Compound & Case & Functional & Remark & Result \\
\hline
gallium arsenide & Ga_As-Te_As associate, charge 0, spin 1/2, about Cs symmetry, nucleus: Ga with 3 As at 2.45 to 2.47 Å and 1 Ga at 2.56 Å, 2.56 Å from the atom with the most spin & DD-PBE0 on HSE06 geometries & the isotropic part lacks core polarization & isotropic hyperfine parameter a(⁶⁹Ga) 406 MHz; axial hyperfine coupling constant b of ⁶⁹Ga (with A∥ = a + 2b) 60.4 MHz \\
zircon-type hafnium silicate & N_O center, spin state with total moment 2 μB for defect charge +3 and 1 μB for defect charge +2, metastable form of the defect at charge +2 & r²SCAN & one charge is never the lowest (negative U); the same atoms are lower as another defect; the spin is unsure & mass-weighted lattice relaxation ΔQ between the +3 and +2 charge states 3.57 amu^½ Å; ΔR_max between charge states +3 and +2 0.53 Å \\
amorphous oxide with a metal composition of In:Ga:Zn = 3:1:1 & O atom (bonded to 2 In and 2 Ga; to 2 In and 1 Ga without the defect; 3.46 Å from the defect) at interstitial H (charge -1; as a hydroxyl; nearest metals Ga at 2.5 Å, In at 2.7 Å, Ga at 2.7 Å, In at 2.9 Å and Ga at 3.1 Å) & LAK on r2SCAN geometries & such values missed their lab check; a learned potential made the glass; it may ionize in a larger cell; metals trap two of the electrons, and in HSE06 such forms are almost never as stable as charge +1; includes a lasting rearrangement of the glass & C_Q (e²qQ/h) of ¹⁷O 3.56 MHz \\
gallium nitride & Be_Ga-V_N associate, charge 0, atom: N with 1 Be at 1.70 Å and 3 Ga at 1.95 to 1.97 Å, 1.7 Å from the defect & r²SCAN & the vacancy's electrons may be shared out unevenly & ground-state partial charge on nitrogen from Bader analysis -1.80 e; Δq_Bader(N) relative to the pristine bulk -0.19 e \\